Simulation summary

- Ni$_2$TiHf$_2$ (Immm, No. 71): PET-OMat-S (machine-learned potential) (remark: without LO-TO splitting) top zone-centre optical mode 262 cm^-1
- MnNi2Zn (Fm-3m), (110) surface, 4.0 Å film: PBEsol+SOC vacuum work function 4.3 eV
- TaTe$_2$ (tantalum ditelluride) (R3m, No. 160), atomically thin sheet, 1 ML: r2SCAN+D3(BJ) vacuum work function 5.0 eV
- Al$_4$CO$_4$ (aluminum tetraoxycarbide) (Cmc2$_1$, No. 36): GW (G0W0@r2SCAN) calculated widest gap in the density of states around E$_F$ 5.941 eV, calculated E$_{LUMO}$ − E$_{HOMO}$ 5.941 eV
- GaAuZr (11$\bar{2}$0) surface (P6$_3$mc, No. 186), t$_{film}$ = 8.7 Å: DFT-HSE06 calculated E$_g$ 0.0 eV
- pyrite lithium superoxide (001) surface, t$_{film}$ = 9.6 Å: DFT-HSE06 electron affinity (EA) 4.3 eV
- PtMn$_3$ (311) surface (Pm$\bar{3}$m, No. 221), t$_{film}$ = 6.5 Å: DFT-PBEsol (remark: doubtful) net magnetic moment μ 1.4 μ_B/atom
- FeZn2Al3Ga3 (P-62m): DFT-r2SCAN V/N 15 Å^3/atom
- CuPd$_2$Y$_3$ (P$\bar{3}$m1, No. 164), Ag$_{Pd}$ (site 3 of 3), 1 out of 12: MACE-MPA-0 (machine-learned potential) ΔE$_{sub}$ 1.1 eV
- Pd2Ge2S4TeSe (Cm): DFT (LDA) (remark: doubtful: it includes the strain energy of another functional's geometry) energy relative to the composition-weighted average of PdGeS$_2$Se and PdGeS$_2$Te in their C2/m forms 1.946 meV atom⁻¹
- K$_2$CsBr$_3$ (P$\bar{3}$m1, No. 164), Cl$_{Br}$ (next to 6 K), 1 out of 12: DFT-HSE06 ΔE$_{sub}$ -0.2 eV
- MnAlF5 (Cmcm), Ge substituting for Al, 1 in 6: PBEsol+DMFT maximum PM-phase persistent d-shell moment 4.926 μB, max. d-shell μ$_{inst}$ 4.933 μB